Computed values

free-standing (0001) La2O3 slab (hexagonal, P-3m1) comprising 6 cation layers, 3.9 × 3.9 × 6.1 Å indexing cell, p(2×2), bare, 2 Sr_La with 1 V_O per 53 Å² cell, dopants in the sub-surface cation layer; PBEsol on r2SCAN+rVV10 geometries (remark: the same calculation in r2SCAN+rVV10 missed its lab check); segregation energy from the film's middle (negative if favorable): 0.004 eV per Sr
the gas-phase oxidative addition Co(CO)3 + CH3OH → CoH(CH3O)(CO)3; PBE0-D3(BJ)//ωB97X-D3(BJ) (remark: the same calculation in ωB97M-V missed its lab check on activation energies); activation enthalpy at 298 K (from separated reactants, doublet path): 96.9 kJ/mol
added Pt atom in a-Ta39Al14N47, initially placed in the largest voids and relaxed, averaged over sites; PBEsol on r2SCAN geometries (remark: the same calculation in r2SCAN missed its lab check; a learned potential made the glass; an estimate, as the glass settled further at some sites; other atoms move most in some hops; single hops understate the barrier to diffusion); solution energy at the easiest hop's saddle (against bulk Pt): 2.22 eV
an extra Ru atom in amorphous GeSe, charge +4, mean over cells' lowest sites; r²SCAN (remark: this method missed its lab check; a learned potential made the glass; charge or spin leaves the guest in some cells); distance from Ru to its nearest atom: 2.37 Å
amorphous In-Ga oxide (In:Ga = 3:1), O atom (bonded to 3 In; 2.84 Å from the defect) at an O vacancy (charge 0; the missing O was bonded to 4 In; nearest metals In at 1.5 Å, In at 2.2 Å, In at 2.2 Å, In at 2.5 Å and In at 3.7 Å); r²SCAN (remark: such values missed their lab check; a learned potential made the glass); quadrupole coupling C_Q of ¹⁷O: 5.13 MHz; field-gradient asymmetry η: 0.19
ordered AlSb0.125As0.875 [F-43m, cubic], Si substitutional on Al, ordered-alloy host, Wyckoff position 16e, coordinated by 3 As and 1 Sb (mean bond length 2.49 Å); DD-RSH-CAM (remark: this method missed its lab check); highest stable charge: 1 e; lowest stable charge: 0.00 e
amorphous ternary oxide containing indium and zinc in a mole ratio of 5 to 1, O atom (bonded to 3 In; 2.61 Å from the defect) at two interstitial H from a split H2 (charge 0; as one H on metal and a hydroxyl; the metals nearest to either H are In at 1.8 Å, Zn at 2.3 Å, In at 2.6 Å, In at 2.8 Å and In at 3.2 Å); r²SCAN (remark: such values missed their lab check; a learned potential made the glass); quadrupole coupling C_Q of ¹⁷O: 4.54 MHz; field-gradient asymmetry η: 0.49
the aqueous cleavage of the Si-N bond of Si(OH)3-NHSi(OH)3 (a cluster model of silicon nitride) by HF with HCl, 3 further explicit waters, etchant at 1 mol/L, its parts already together, associative path; ωB97M-V/C-PCM//B3LYP-D4 (remark: this method missed its lab check); Gibbs energy of the reactant complex relative to the separated reactants (25 °C): 3.8 kJ/mol; Gibbs energy of the first transition state relative to the separated reactants (Si-F forms and H transfer, 25 °C): 4.7 kJ/mol; Gibbs energy of the intermediate relative to the separated reactants (adduct, 25 °C): -27.9 kJ/mol; Gibbs energy of the second transition state relative to the separated reactants (Si-N breaks, 25 °C): -21.1 kJ/mol; Gibbs energy of the product complex relative to the separated reactants (25 °C): -92.7 kJ/mol